1. CoCu3 in Pm-3m: PET-OMat-S (machine-learned potential) formation enthalpy 0.2 eV per atom
2. monoclinic W₂P₃ in #12: hybrid DFT (HSE06) formation enthalpy -0.4 eV per atom